Formula & Space group & System & Theory & Remark & Result \\
\hline
HfZrO$_4$ (HZO) & Pc & carbon dopant on an oxygen site paired with the hydrogen interstitial, polar orthorhombic phase, Hf and Zr in alternate (001) planes, charge -1, on the O site with 2 Hf at 2.12 to 2.24 Å and 2 Zr at 2.15 to 2.26 Å, atom: Hf with 6 O at 2.04 to 2.27 Å, 1 C at 2.18 Å and 1 H at 2.18 Å, 2.2 Å from the defect & HSE06 ΔSCF on r2SCAN geometries & such values missed their lab check, which had only other elements; the frozen core may make Hf's shifts 10 to 20% too large & Hf 4f XPS chemical shift relative to the defect-free host -0.76 eV \\
HF on β-Si$_3$N$_4$(0001) terminated by 6.0 Si-H plus 6.0 NH per nm² & - & 0.67 intact molecules per nm² & r2SCAN+rVV10 & - & Bader charge on the adsorbate (net, positive for electron loss) -0.10 e; adsorption-induced change in vacuum level, ΔE$_{vac}$ 0.30 eV \\
dissociation of adsorbed RuH$_2$(PF$_3$)$_4$ into adsorbed RuH(PF$_3$)$_4$ and adsorbed H on the Ru/Si-terminated (110) surface of CsCl-type RuSi & - & - & rev-vdW-DF2 & - & d(Ru–H) at the transition state for the bond being cleaved 2.68 Å; rigid-slab imaginary frequency at the first-order saddle point, given as a positive number 142 cm^-1; net charge on the adsorbate at the saddle point (Bader partitioning) -0.18 e; E$_{ZPE}$(TS) − E$_{ZPE}$(IS) -0.02 eV \\
Si(111), with one H on each top Si atom & - & band of the symmetric Hf-Cl stretch of Cl bonded to Hf (one mode per cell) at the reacting site after the step Si-H* + HfCl4 → Si-HfCl3* + HCl, 1.2 nm² cell & PBEsol & the product may have lower forms & harmonic normal-mode frequency 382 cm^-1 \\
amorphous In-Ga-Zn oxide (In:Ga:Zn = 1:1:4) & - & O atom (neighbours Ga at 1.90 Å (which has 4 O), Zn at 1.94 Å (4 O), Zn at 1.98 Å (3 O), Zn at 2.06 Å (4 O); 3.45 Å from the defect) at an O vacancy (charge 0; the missing O was bonded to 4 Zn; nearest metals Zn at 1.5 Å, Zn at 1.8 Å, Zn at 1.9 Å, Zn at 2.8 Å and Zn at 3.3 Å), 1 eV broadening, energy scale calibrated to ZnO's measured peak & r2SCAN with a full core hole & not checked against measurements; a learned potential made the glass & O K-edge absorption cross section at the 1st of 2 peaks 1.38 Mb; O K-edge XAS intensity at the top of peak 2 of 2 (as a cross section) 0.47 Mb \\
Au substituting for W in free-standing monolayer 2H-WS$_2$ & - & - & r2SCAN+rVV10 & a lower bound, as the guest's own compounds aren't counted; not checked against measurements & neutral defect formation energy (W-rich, Au from fcc Au) 6.95 eV; neutral defect formation energy (S-rich, Au from fcc Au) 4.40 eV \\
bixbyite indium(III) oxide & Ia$\bar{3}$ & aluminum dopant on an indium site, indium site having 6 oxygen neighbours, mean distance 2.18 Å, excess of spin-up over spin-down worth 1 μB at charge +1 and 0 μB at charge 0, charge +1 relaxed to a metastable form & HISS & such values missed their lab check & vertical luminescence energy for conduction-band electron capture, initial defect charge +1 1.25 eV \\
rearranged OH-terminated amorphous Al$_2$O$_3$ after adsorption of 1.8 HF/nm² & - & reaction HF(g) → HF(surface, split or whole), 1.11 nm² surface cell & rev-vdW-DF2//r2SCAN+rVV10 & not checked against measurements; a rebuilt layer, which a real surface needn't reach; one patch of a glass that a learned potential made & average ΔE of reaction over the coverage range from zero to the present coverage -1.44 eV; mean energy of reaction for raising the coverage from 0.9 per nm² to this value -1.14 eV \\
Hf$_{0.5}$Zr$_{0.5}$O$_2$ on Si(001) with an interfacial SiO$_2$ layer & - & model's 2 O atoms bonded to two Zr and one Si in the amorphous Hf0.5Zr0.5O2 in a stack & PBEsol on HSE06 geometries & atoms' shifts narrowly missed their lab check; one small model of the interface; includes this model's interface dipole & mean O 1s binding energy shift in the initial-state approximation with respect to the average line position within the amorphous SiO$_2$ on top of the channel 0.31 eV; min. ΔE$_B$(O 1s) (initial state, relative to mean E$_B$ inside amorphous SiO$_2$ on the channel top surface) 0.27 eV; initial-state shift of the oxygen 1s binding energy (highest value, relative to the mean inside the amorphous SiO$_2$ on the channel's upper face) 0.34 eV \\
MoF$_6$ adsorbed on the clean m-WO$_3$(001) surface & - & 0.92 intact molecules per nm² & r2SCAN+rVV10 & - & Bader charge on the adsorbate (net, positive for electron loss) 0.00 e; adsorption-induced change in vacuum level, ΔE$_{vac}$ -0.57 eV \\
Cu (copper) & Fm$\bar{3}$m & bound vacancy–fluorine pair, F adjacent to 12 Cu & PBEsol on rescaled r2SCAN geometries & not checked against measurements; it has a very soft mode at the vacancy, so its vibrations are rough & zero-point-corrected vacancy binding energy E$_{bind}$ of interstitial F (ZPE from r2SCAN, positive when binding is favorable) 2.29 eV \\
Si0.5Ge0.5(100)-(2×1), with one Cl on each dimer atom, after adsorbing 1.6 O per nm² & - & reaction 1/2 O2(g) → O(surface), 1.23 nm² cell & r2SCAN+rVV10 & this method missed its lab check on metals; a rebuilt layer, which a real surface needn't reach; one random arrangement of the alloy & average ΔE of reaction over the coverage range from zero to the present coverage -3.74 eV; mean energy of reaction for raising the coverage from 0.8 per nm² to this value -3.77 eV \\
gas-phase reaction TaF4I → TaF3I + F & - & - & a collision-limit estimate on ωB97M-V//PBE0-D3(BJ) & not checked against measurements & upper limit of log10 k∞ (k∞ in s⁻¹) at 200 °C -43.7; upper limit of log10 k∞ (k∞ in s⁻¹) at 300 °C -32.9; upper limit of log10 k∞ (k∞ in s⁻¹) at 400 °C -25.4 \\
gaseous Hf(OMe)3(SMe)⁻ & - & doublet, anion of: (methanethiolato)trimethoxohafnium & ωB97X-D3(BJ) & the ion is at best metastable & smallest hafnium–oxygen internuclear separation (central atom to ligand) 1.986 Å; max. central atom-ligand distance d(Hf-O) 1.997 Å; Hf-S internuclear distance 2.558 Å; narrowest O–Hf–O angle 94 deg; widest angle at hafnium between two Hf–O bonds 166 deg; minimum bond angle θ(O–Hf–S) 83 deg \\
W(110) (clean surface) & - & reaction SiH(NMe2)3 → SiH(NMe2)2* + NMe2* (SiH(NMe2)3 = tris(dimethylamino)silane) at a full inhibitor layer of butanethiol (bound by BuSH → C4H9* + S* + ½ H2; 2.7 per nm²), at a gas pressure of 10 Pa, in a 1.48 nm² simulation cell & transition-state theory on optB88-vdW//r2SCAN+rVV10 & not checked against measurements; an unconfirmed saddle; the inhibitors move aside, over an unknown barrier; with estimated vibrations & log10 of the rate constant from the adsorbed state in s⁻¹ at 250 °C -10.6 \\
ZnInGaO$_4$ (indium gallium zinc oxide) & R3m & nitrogen dopant on an oxygen site, modeled as an ordered structure, defect of charge -1 at the oxygen site surrounded by 3 Ga and 1 Zn atoms & r2SCAN & - & off-centre shift of nitrogen relative to the lattice site 0.14 Å \\